Computed values

At the r²SCAN level, Cd<sub>2</sub>Ca [P6<sub>3</sub>/mmc, no. 194] shows an incompressibility of 47 GPa.